First-principles data

CH3CH2OH* dissociation to CH3CH2O* + H* on O/Ru(0001) with 9.8 O atoms/nm², cell cross-section 1.02 nm^2 / harmonic transition-state theory on optB88-vdW//rev-vdW-DF2 (remark: the same calculation in rev-vdW-DF2 missed its lab check on clean surfaces' barriers; any barrier to entering the layer is left out) / log10(reaction probability per collision from the gas) at 300 °C, site blocking by the layer ignored: -2.8
amorphous phase of In-Ga-Zn-O with 3:2:1 cation stoichiometry, O atom (bonded to 1 In and 2 Ga at 1.86 to 2.23 Å), quenched, defect-free, sample ID 4 / r2SCAN (remark: such values missed their lab check; a learned potential made the glass; the sign means little, as η is near 1) / ¹⁷O NMR quadrupolar coupling parameter C_Q: -4.05 MHz / EFG asymmetry parameter η: 0.95
cubic Y2O3 (Ia-3, No. 206), Al_Y, at the Y site with 6 O neighbors (average distance 2.28 Å), spin moment 0 μB in the 0 charge state and 1 μB in the -1 charge state / DD-r2SCAN (remark: such values missed their lab check) / reorganization energy in charge state 0, from the optimized geometry of charge state -1: 1.35 eV / Huang–Rhys S of the final charge state 0 after a vertical transition at the geometry of charge state -1: 35 / effective phonon energy at charge 0, 0/-1 configuration coordinate: 34 meV / effective phonon energy at charge -1, 0/-1 configuration coordinate: 34 meV
wurtzite AlN (P63mc, No. 186), (C_N + O_N) complex, charge -1, spin 1/2, about Cs symmetry, nucleus: O with 4 Al at 1.84 to 2.03 Å, part of the defect, 2.02 Å from the atom with the most spin / r2SCAN on HSE06 geometries (remark: this charge is never the stable one; in a test radical the isotropic part was over 25% off the all-electron value) / ¹⁷O isotropic hyperfine coupling constant: -214 MHz / axial component of the ¹⁷O hyperfine tensor, (A∥ − A_iso)/2: -10.1 MHz